First-principles data

Pt$_{3}$ZnO$_{6}$ [Cmmm] / rSCAN / formation energy: -0.88 eV/atom
LiBa2LaTi4O12 [I4/mmm] / LDA (remark: without LO-TO splitting) / highest zone-center phonon: 844 cm-1
Ba$_{2}$HfPbO$_{6}$ [P4/mmm] / HSEsol / computed band gap: 2.48 eV
Na$_{2}$CuVF$_{6}$ [P2$_{1}$/c] / PBE+U / magnetic moment: 0.20 μB/atom
CoAgAl [P3m1], fixed CoCuAl cell / PBE+D2 / magnetic moment: 0.26 μB/atom
PbS, isolated sheet / MS2 / electron affinity: 2.72 eV
LaYAl$_{2}$O$_{6}$ [R32], under biaxial strain of -3% in the (10-10) plane, other dimensions fixed / GGA-PBEsol (remark: doubtful: the cells may differ in a second way, such as a distortion that only some of them made, so their differences needn't come from the stated change) / shortest distance from Y to its first shell of neighbours: 2.266 Å / longest distance from Y to its first shell of neighbours: 2.297 Å
Ba$_{2}$SrTi$_{3}$O$_{9}$ [Pm], (001)-plane biaxial strain: +1.2% / GGA-PBEsol / computed band gap: 1.81 eV
In$_{2}$Ga$_{2}$PAs$_{3}$ [Pm] / HSE06 / computed smallest direct gap: 1.030 eV
Sr$_{2}$HfMnO$_{6}$ [P4/mmm], +3% uniaxial deformation along [100] / GGA-PBEsol (remark: not the ground state) / largest spin moment on one atom: 2.715 μB / energy relative to the unstrained cell: 9.641 meV/atom / uniaxial stress, positive in tension: 8.019 GPa
wurtzite AlP [P6$_{3}$mc], (11-20)-plane biaxial strain: -2.4% / MACE-MPA-0+D3(BJ) (machine-learned potential) (remark: without LO-TO splitting) / highest zone-center phonon: 435 cm-1
Hf2Nb3N5 [R-3m], at 20 GPa / r²SCAN / lattice constant a: 3.094 Å / lattice constant c: 37.86 Å / density: 11.21 g/cm³ / mean distance to the nearest neighbour: 2.179 Å / shortest distance from Nb to its first shell of neighbours: 2.174 Å / longest distance from Nb to its first shell of neighbours: 2.209 Å
Cd$_{4}$HgZnS$_{6}$ [Cm], 4 GPa / GGA-PBE / volume: 23.6 Å³/atom
WMoO$_{4}$ [Cmmm], -0.75% uniaxial deformation along [010] / GGA-PBE / density of states at the Fermi level: 0.307 states/eV per atom / energy relative to the unstrained cell: 1.227 meV/atom / uniaxial stress, positive in tension: -4.554 GPa
Al$_{3}$InP$_{4}$ [Amm2], +0.75% uniaxial deformation along [100] / GGA-PBE / lowest optical phonon at the zone centre (negative if imaginary): 67.99 cm⁻¹ / mean electronic relative permittivity: 8.776
Cu$_{2}$GaAlO$_{4}$ [P-3m1] / AM05 (remark: doubtful) / hole mass (harmonic mean over directions): 5.046 m_e